Computed values

HSE run on Y7RbTe20 [C2/c] finished: computed band gap = 0.56 eV